Al2Ag2Ba (I4/mmm, No. 139) | MACE-MPA-0 (machine-learned potential) | lowest zone-centre optic mode frequency (negative when imaginary): 71.25 1/cm
TaNb7 (I4/mmm) | PBEsol | lowest zone-centre optic mode frequency (negative when imaginary): 100.8 1/cm
CoRhTa4 (P4/mcc, No. 124) | PET-OMat-S (machine-learned potential) | lowest zone-centre optic mode frequency (negative when imaginary): 77.16 1/cm
HfZr2Se2Te4 (Cm) | rVV10 | lowest zone-centre optic mode frequency (negative when imaginary): 49.60 1/cm
Ir2FeMg (Fm-3m, No. 225) | PBEsol | lowest zone-centre optic mode frequency (negative when imaginary): 145.9 1/cm
ZnRh2B (Cmcm, No. 63) | PBEsol | lowest zone-centre optic mode frequency (negative when imaginary): 124.0 1/cm
Ta3MoAs3P (Cm) | PBEsol | lowest zone-centre optic mode frequency (negative when imaginary): 106.7 1/cm
InY3Mg2 (P4/mmm, No. 123) | PET-OMAD-S (machine-learned potential) | lowest zone-centre optic mode frequency (negative when imaginary): 79.11 1/cm
Cu3Pt3Ti2 (R32, No. 155) | EAM (force field) | lowest zone-centre optic mode frequency (negative when imaginary): 50.22 1/cm
Zn2HgSSe2 (I-4m2, No. 119) | PBEsol | lowest zone-centre optic mode frequency (negative when imaginary): 29.49 1/cm
MoV11 (Immm, No. 71) | PBEsol | lowest zone-centre optic mode frequency (negative when imaginary): 145.3 1/cm
AlBi2ScO6 (P2_1/c, No. 14) | r2SCAN | lowest zone-centre optic mode frequency (negative when imaginary): 41.04 1/cm
WNb11 (Immm, No. 71) | PET-OMat-S (machine-learned potential) | lowest zone-centre optic mode frequency (negative when imaginary): 95.02 1/cm
Co4Pt4Ni (I4/mmm) | EAM (force field) | lowest zone-centre optic mode frequency (negative when imaginary): 84.03 1/cm
Al2CuNi2Pt (P4mm, No. 99) | MACE-MPA-0 (machine-learned potential) | lowest zone-centre optic mode frequency (negative when imaginary): 103.0 1/cm
ZrHfS3Se (C2/m, No. 12) | MACE-MPA-0+D3(BJ) (machine-learned potential) | lowest zone-centre optic mode frequency (negative when imaginary): 24.57 1/cm
MgSc4Zr (P4/mmm) | PET-MAD-S 1.6 (machine-learned potential) | lowest zone-centre optic mode frequency (negative when imaginary): 76.68 1/cm
CaZrO3 (R3c) | rigid-ion Morse (force field) | lowest zone-centre optic mode frequency (negative when imaginary): 158.1 1/cm
MgPbSSe (P-6m2) | PBEsol | lowest zone-centre optic mode frequency (negative when imaginary): 37.84 1/cm
Hf3MgN (Cmcm, No. 63) | PBEsol | lowest zone-centre optic mode frequency (negative when imaginary): 77.73 1/cm
Ag2TeI6 (P-31m, No. 162) | rVV10 | lowest zone-centre optic mode frequency (negative when imaginary): 12.05 1/cm
OsCs2O2F4 (C2/m, No. 12) | SevenNet-0 (machine-learned potential) | lowest zone-centre optic mode frequency (negative when imaginary): 41.20 1/cm
Y3AsS2 (Immm) | PBEsol | lowest zone-centre optic mode frequency (negative when imaginary): 103.1 1/cm
CoCr8 (I4/mmm, No. 139) | SevenNet-l3i5 (machine-learned potential) | lowest zone-centre optic mode frequency (negative when imaginary): 124.0 1/cm